Computed values

[r²SCAN+rVV10] orthorhombic GeS2 in Fdd2: √⟨u²⟩ per Cartesian component for Ge at 298 K = 0.119 Å, √⟨u²⟩ per Cartesian component for S at 298 K = 0.152 Å
[r²SCAN+SOC] Sr5Ge2N6 in C2/c: intrinsic conductivity per unit relaxation time (σ/τ) along the best-conducting principal axis at T = 900 K = 8.7e-05 ×10¹⁸ per Ω m s, σ_2/τ (undoped, 900 K) = 7.6e-05 ×10¹⁸ per Ω m s, undoped conductivity-to-relaxation-time ratio in the third most conductive principal direction at 900 K = 7.3e-05 ×10¹⁸ per Ω m s
[r²SCAN+rVV10] HfTa2Te6 in C2/m: C23 = 12.5 GPa
[r²SCAN with HSE06 band edges] Ba2ZnN2 in I4/mmm, Ba(i), defect formation energy minimized over growth conditions (remark: further charges may be stable): formation energy (charge +2, Fermi level at VBM) = 0.70 eV, formation energy (charge +1, Fermi level at VBM) = 1.93 eV, formation energy (charge 0, Fermi level at VBM) = 3.20 eV
[r²SCAN] NaLi2HgF8 in P2/m: shortest F–F bond length = 1.94 Å, first-neighbor distance r(Li–F) = 1.98 Å, first-neighbor distance r(Hg–F) = 2.08 Å, first-neighbor distance r(Na–F) = 2.25 Å
[r²SCAN with HSE06 band edges] niobium on top of AlGaSb2(001) (remark: this method failed a lab check: a barrier's change between two contacts on one III–V crystal; this method failed a lab check: a barrier's change between two nitrides or other such compounds on Si or Ge): electron injection barrier = 0.60 eV, hole injection barrier = 0.25 eV
[r²SCAN+SOC] FePd2Zn in P4/mmm: orbital moment per Fe atom (M ∥ c) = 0.073 μB, orbital moment per Pd atom (M ∥ c) = 0.018 μB, m_orb(Fe) for M ∥ a = 0.051 μB, m_orb(Pd) for M ∥ a = 0.020 μB
[r²SCAN] Li2CuP2O7 in C2/c, at 300 kelvin: phonon frequency below which 90% of the heat is carried for a grain size of 100 nm = 287 cm^-1
[r²SCAN+SOC] NiRh6Ga in C2/m: orbital moment of Ni with magnetisation in the [1 0 0.48] direction = 0.078 μB
[r²SCAN] film of amorphous Ba0.9Mg0.1O on gallium nitride (remark: a learned potential made the glass): gate insulator density ρ_ins = 5.162 g/cm³, gate dielectric optical permittivity ε_opt = 3.687
[r²SCAN] Ti2Ir2In in P4/mbm: unsigned quadrupole coupling constant (QCC) of Ir = 209 MHz, highest Ir NQR frequency = 107 MHz
[GW (G0W0@r²SCAN)] rhombohedral LaOF: calculated band-gap energy = 6.56 eV
[r²SCAN+rVV10] rutile-type iridium oxide (100) on a silica(101) [I-42d] substrate: interface dipole barrier = -0.19 eV
[r²SCAN] Sc8CoAu2 in C2/m: Au-site V_zz = -20.3 ×10²¹ V/m², EFG asymmetry (Au) = 0.50
[r²SCAN] Co2NiPt8 in C2/m: EFG asymmetry (Co) = 0.03
[r²SCAN+SOC] Ni3Pt2 in Fdd2: magnetocrystalline anisotropy K = 0.53 MJ/m³, magnetocrystalline anisotropy energy = 0.071 meV per magnetic atom, anisotropy field B_a = 2.3 T, dimensionless magnetic hardness (κ) = 1.38, BH_max limit = 70 kJ/m³